With GGA-PBEsol, we obtain for perovskite BaTiO3 with 4 Bi for Ba and 4 Sc for Ti in 8 formula units (one quasi-random cell, stress-free) (remark: not checked against measurements) a total energy relative to the perovskite end members (0.5 BaTiO3 + 0.5 BiScO3) of 103.2 meV per formula unit. Calculations on Mg-doped rocksalt AlN with 6.25% cation substitution and charge-compensating vacancies on 2.08% of the nitrogen sites (zero stress, one Al45Mg3N47 special quasirandom structure (SQS)) with r²SCAN (remark: the same calculation in HSE06 missed its lab check) yield a theoretical band gap (counting any defect levels) of 1.44 eV. Calculations on the reaction CuI* → Cu* + I* on Al-terminated θ-CuAl2(001) precovered with 15.7 Al per nm² (1.46 nm² cell) with r2SCAN+rVV10//rev-vdW-DF2 (remark: the same calculation in rev-vdW-DF2 missed its lab check on clean surfaces' barriers; the surface itself rearranges; it may split as it lands) yield a forward activation barrier from the adsorbed reactant of 0.04 eV. Calculations on Ir at a Σ = 13 (510)[001] symmetric tilt GB in body-centred cubic Mo (solute at its minimum-energy site, area per solute 0.76 nm²) with r²SCAN yield a r_min(Ir–Mo) measured from the solute of 2.55 angstrom, a Q_Bader(Ir solute) of -1.37 e and an iridium solute atomic volume from Voronoi analysis of 15.8 Å^3. Calculations on cleavage on the (100) plane of NiSi2 (Fm-3m) (fluorite-type structure, with a stepped cut in a cell of 5.38 × 5.38 Å) with RPBE on rescaled r2SCAN geometries (remark: not checked against measurements) yield a relaxed work of separation W_sep for the lowest-energy structure found with r2SCAN (both surfaces combined) of 2.32 J/m². With r²SCAN, we obtain for one impact of a neutral 25 eV Ar atom on hydroxylated monoclinic HfO2(001), with 7.6 bridging OH per nm², after adding 7.6 HF per nm² (θi = 0°, b = 1.80 Å from H at +0.1 Å and 0.96 Å from F at −0.9 Å relative to the top, T_slab = 0 K, at max force on the projectile) (remark: not checked against measurements; one trajectory, not a mean) a PE vs. resting slab + distant projectile of 9.12 eV. With r2SCAN on r2SCAN+rVV10 geometries, we obtain for an N atom (in C9H24N3Ti; bonded to 2 C and Ti, and to Ti of the surface) of reacted Ti(NEtMe)4 (split into C9H24N3Ti (on Si and Ti) and C3H8N (on Ti)) on bare (001) surface of C54-TiSi2 (at a coverage of 0.64/nm²) (remark: the thin slab distorts; the surface is metastable, as it has a lower form; other products may be lower) a Bader charge on N in the ground state of -1.27 e, a N Bader charge (core-hole state, incl. hole charge) of -1.21 e and an increase in the adsorbate's Bader electron population with the core hole (an overestimate of the charge transfer) of 0.61. Calculations on crystalline BAs (F-43m) containing 3.12 Be_B impurities per hundred B sites (1.1×10²¹ cm⁻³) (periodic neutral impurities, r2SCAN lattice of the undoped host, spin-orbit coupling neglected) with LAK on r2SCAN geometries (remark: not checked against measurements) yield a ΔEC on doping, lowest sublevel of the split edge of 0.077 eV, a spectral weight of the lowest sublevel of the split CBM of 88 %, a change in energy on doping of the second-lowest level arising from the conduction band edge splitting of 0.128 eV and an unfolded spectral weight of the second-lowest component of the split conduction band minimum of 10 %. Calculations on a single Au adatom on monolayer 1T-PtSe2 with GGA-PBEsol (remark: the same calculation in r2SCAN+rVV10 missed its lab check on barriers) yield a lowest-barrier direction's hop activation energy of 0.176 eV. With ωB97M-V/SMD//B3LYP-D4 with 12 explicit outer waters, we obtain for [Ir(H2O)6]³⁺ + C6H5N3 ⇌ [Ir(C6H5N3)(H2O)5]³⁺ + H2O in water (ligand, in any protonation state: benzotriazole) (remark: this method missed its lab check; the method's mean absolute error on like measurements is 2.5 log units) a log stability constant (log₁₀ K) at 25 °C of 9.5 and a standard Gibbs free energy change for the reaction at 25 °C of -54.1 kJ/mol. Calculations on a Si dangling bond with two Si back bonds and one O back bond near the Si(001)/HfO2 interface after S addition (depth 0.5 Å in the Si, upper (001) face against HfO2, interface 1) with r²SCAN (remark: one site in one model; a lower structure may be missing; the passivant also bonds to other atoms; the defect moves or rebonds away from this site; the same calculation in HSE06 missed its lab check) yield a trap energy ET − EV for the +1/-1 transition, referenced to the Si valence band of 0.04 eV. With r2SCAN+rVV10//rev-vdW-DF2, we obtain for the reaction HCOOH* + O* → HCOO* + OH* on Ru(0001) precovered with 5.9 O per nm² (1.02 nm² cell) (remark: the same calculation in rev-vdW-DF2 missed its lab check on clean surfaces' barriers) an Ea relative to separately adsorbed reactants of 0.32 eV, a reverse Ea relative to isolated adsorbed products of 0.62 eV and a ΔΔE_TS (covered − clean, each vs. gas phase) of 0.33 eV. With RPBE on rescaled PBEsol geometries, we obtain for the (7 5 -1) facet of Rh (Fm-3m) (non-reconstructed, misoriented from the (110) plane) (remark: not checked against measurements) a specific surface energy of 2.22 J/m². With DD-r2SCAN, we obtain for the (O_i–H_i) defect complex in zinc-blende Si0.5Ge0.5 (F-43m) (chemically ordered alloy, total spin moment of 0 μ_B in the +1 charge state and 1 μ_B in the 0 charge state, with the 0 state in a metastable geometry) (remark: one charge is never the lowest (negative U); depends on the cell's size; from an extrapolated curve; such barriers missed their lab check, and real ones can be far lower) a classical barrier to electron trapping by the defect in charge state +1, from configuration-coordinate curves of 0.03 eV. Calculations on the gas-phase protolysis MnCp2 + PH3 → Mn(PH2)Cp + CpH with transition-state theory with Eckart tunneling on r2SCAN-D4//ωB97X-D3(BJ) (remark: the same calculation in ωB97M-V missed its lab check on rates; a ground state's spin is unsure) yield a decadic logarithm of the reaction rate constant in cm³ per molecule per second at 100 °C in the high-pressure limit of -22.9, a decadic logarithm of the reaction rate constant in cm³ per molecule per second at 200 °C in the high-pressure limit of -20.9, a decadic logarithm of the reaction rate constant in cm³ per molecule per second at 300 °C in the high-pressure limit of -19.5 and a decadic logarithm of the reaction rate constant in cm³ per molecule per second at 400 °C in the high-pressure limit of -18.5. With HSE, we obtain for the (H_i–Hf_Al) defect complex in θ-Al2O3 (charge +1, spin 1/2, on the Al site with 6 O at a mean 1.93 Å, about Cs symmetry, nucleus: Hf with 6 O at 2.02 to 2.22 Å and 1 H at 2.48 Å, part of the defect, 2.48 Å from the atom with the most spin) (remark: hardly checked against measurements for such a metal; this charge is never the stable one; the orbital term is left out, and may be large; the isotropic part lacks core polarization) a hafnium-177 hyperfine interaction tensor eigenvalue closest to zero of 112 MHz, a hafnium-177 hyperfine interaction tensor eigenvalue with the middle absolute value of 122 MHz and a hafnium-177 hyperfine interaction tensor eigenvalue farthest from zero of 139 MHz. With HSE, we obtain for an As dangling bond (backed by three Ga) with added F near the interface of HfO2 on GaAs(110) (0.9 Å into the GaAs from interface 1, the upper (110) face of GaAs against HfO2) (remark: one site in one model; the passivant doesn't stay bonded at the defect; the defect moves or rebonds away from this site) a M_tot (spin) for charge state -2 of 0.00 μ_B, a shortest interatomic distance from the F atom to a bonded neighbour, Hf, charge state -2 of 2.135 angstrom and an IAO partial charge on F (charge state -2) of -0.50 e. Calculations on AlEt3 adsorbed on a free monolayer of WS2 (coverage 0.72 × 10¹⁴ cm⁻², molecular state) with rev-vdW-DF2//r2SCAN+rVV10 (remark: not checked against measurements; counts from the monomer, though the vapour can be largely dimers) yield an energy of adsorption, negative when adsorption is favorable of -0.73 eV. With HSE06-D3(BJ)//r2SCAN+rVV10 with a CCSD(T) cluster correction, we obtain for the reaction O-H* + O-B(OiPr)2* → (O)2B(OiPr)* + iPrOH (later ligand exchange; following O-H* + B(OiPr)3 → O-B(OiPr)2* + iPrOH; the grafted B is bonded to one O of the surface) on a-SiO2 (4.1 OH/nm²) (A_cell = 1.45 nm²) (remark: not checked against measurements; one patch of a glass that a learned potential made) a reaction energy to the separated products of 1.03 eV, a reaction energy excluding product desorption of 0.60 eV and a ΔE_des (gaseous product) of 0.43 eV. With r²SCAN, we obtain for a Hf_Au center in AuAl2 (Fm-3m) (remark: not checked against measurements) a defect formation energy of dissolved Hf, chemical potentials fixed by bulk Hf and bulk Au of 3.91 eV. With rev-vdW-DF2, we obtain for Al(CH3CH(CH2)CH3)3* → Al(CH3CH(CH2)CH3)2* + CH3CH(CH2)CH3* on the mixed Al/Sc-terminated (111) surface of Al3Sc with 6.9 Cl/nm² preadsorbed (slab cell with a surface area of 2.03 nm²) (remark: this method missed its lab check on clean surfaces' barriers; the layer rearranges into a higher form than its reference, and a lower one may exist) a forward activation barrier from the adsorbed reactant of 0.80 eV. Calculations on Ag hopping between interstitial positions in NbN (P-6m2) with r²SCAN yield a QTAIM (Bader) net atomic charge of Ag at the saddle point of 0.03 e, a μ(Ag) at the transition state of 0 μ_B, a relaxation volume at the saddle point of 28.5 Å^3, a minimum Ag-N distance at the transition state of 2.00 angstrom and a minimum Ag-Nb distance at the transition state of 2.32 angstrom. Calculations on H-containing N_Si complex near the SiO2/Si(001) interface (model no. 3) (z = 0.8 Å into amorphous SiO2, with z = 0 at interface 1) with TASK (remark: one site in one model; one charge is only metastable; the passivant doesn't stay bonded at the defect; its rebonding leaves an atom further out short of a bond; its depth differs with its charge; the same calculation in HSE06 missed its lab check) yield a trap energy ET − EV for the -1/-2 transition, referenced to the Si valence band of 2.17 eV. With RPBE + Boltzmann transport, we obtain for rock-salt TaC (Fm-3m) (remark: the same calculation in r2SCAN missed its lab check; the phonons aren't converged) a phonon-limited electrical resistivity at 295 K of 18.4 μΩ-cm and a phonon-limited electrical resistivity at 373 K of 23.9 μΩ-cm. Calculations on a Zn atom (bonded to 4 O; 2.44 Å from the defect) (the lower in shift of 2 such) at interstitial H (charge +1; as a hydroxyl; nearest metals Zn at 2.4 Å, Zn at 2.4 Å, Zn at 2.5 Å, Zn at 2.6 Å and Zn at 2.8 Å) in amorphous Ga-Zn oxide (Ga:Zn = 1:5) with r²SCAN (remark: not checked against measurements; a learned potential made the glass; includes a lasting rearrangement of the glass; without the cell's charged background, about 0.2 eV higher per unit of positive charge; with the core hole its sign may differ) yield a Zn 1s binding energy shift in the initial-state approximation, relative to the Zn mean in the pristine film of -0.19 eV and a change in the atom's initial-state Zn 1s binding energy on introducing the defect of -0.23 eV. Calculations on a surface Zr atom (bonded to 6 O, and to N of the adsorbate; 1.6 Å below the adsorbate-free surface's top heavy atom) beside intact adsorbed NF3 on hydroxylated monoclinic ZrO2(-111), with 4.5 bridging OH per nm² (coverage 0.75 per nm²) with HSE06 ΔSCF on r2SCAN+rVV10 geometries (remark: its lab check passed, but had no case like this; its calibration, in a metal, may not carry over; at best metastable, as a reacted form is lower; less sure for a transition metal in a compound) yield a binding energy Eb of the zirconium 3d5/2 level with respect to the vacuum level of the surface without adsorbates (calibrated to one measured line) of 185.88 eV. Calculations on the reaction SiH4* + F* → SiH3* + HF* on Si-terminated IrSi(011) (axes b < a < c) precovered with 5.1 F per nm² (slab cell with a surface area of 1.57 nm²) with harmonic transition-state theory on optB88-vdW//rev-vdW-DF2 (remark: the same calculation in rev-vdW-DF2 missed its lab check on clean surfaces' barriers; an adsorbed state may be short-lived; it may split as it lands; the surface itself rearranges; the layer rearranges into a higher form than its reference, and a lower one may exist; the barrier may be too high, as the path starts above the reactants' lowest state; DFT didn't follow the whole path) yield a log10 of the forward rate constant in site⁻¹ s⁻¹ at 200 °C and unit coverages of -1.1, a log10 of the forward rate constant in site⁻¹ s⁻¹ at 300 °C and unit coverages of 1.2 and a log10 of the forward rate constant in site⁻¹ s⁻¹ at 400 °C and unit coverages of 2.8. With GGA-PBEsol, we obtain for a perovskite superlattice with SrTiO3 and SrZrO3 layered parallel to the (001) plane (1/3 superlattice, fully relaxed, space group Pc, pseudocubic axes with a ≤ b) (remark: not checked against measurements) a unit cell parameter a of 4.060 angstrom, a unit cell parameter b of 4.060 angstrom, a c-axis length of 4.030 angstrom, a cell volume divided by the number of formula units of 66.43 Å^3, a mean octahedron–anion–octahedron bond angle of 157.7 deg and a maximum lattice angle deviation from 90° of 0.2 deg. Calculations on the reaction CH2CCH* → CH2CC* + H* on Al-terminated Ni2Al3(10-11) with r2SCAN+rVV10//rev-vdW-DF2 (remark: not checked against measurements) yield an energy change of the surface reaction, each species adsorbed on its own of 0.51 eV. With r²SCAN, we obtain for F on an interstitial site at the deformation-type I2 stacking fault on (0001) in Zr (P63/mmc) (remark: not checked against measurements) a segregation energy for the most stable site in the planar fault, with negative values meaning binding of -0.138 eV. Calculations on an O atom (bonded to 2 In, 1 Ga and 1 Zn; 3.09 Å from the defect) at interstitial H (charge +1; as a hydroxyl; nearest metals Zn at 2.3 Å, Zn at 2.4 Å, Ga at 2.4 Å, Ga at 2.5 Å and In at 3.0 Å) in amorphous In-Ga-Zn oxide (In:Ga:Zn = 2:3:1) with r²SCAN (remark: not checked against measurements; a learned potential made the glass; without the cell's charged background, about 0.2 eV higher per unit of positive charge; with the core hole its sign may differ) yield an O 1s binding energy shift in the initial-state approximation, relative to the O mean in the pristine film of 0.42 eV and a change in the atom's initial-state O 1s binding energy on introducing the defect of 0.09 eV. With HSE06 on r2SCAN geometries, we obtain for a Zn atom (bonded to 3 O and 1 H; to 4 O without the defect; 1.75 Å from the defect) at an O vacancy with one H 3.2 Å away (charge -1; as H on metal; the missing O was bonded to 4 Zn; the metals nearest to the vacant site are Zn at 1.5 Å, Zn at 1.6 Å, Zn at 2.0 Å, Zn at 2.7 Å and Zn at 3.2 Å) in amorphous In-Zn oxide (In:Zn = 1:3) (remark: such values missed their lab check; a learned potential made the glass; it may ionize in a larger cell; metals trap two of the electrons, and in HSE06 such forms are almost never as stable as charge +1) a ⁶⁷Zn quadrupole coupling C_Q (eQV_zz/h) of 22.7 MHz.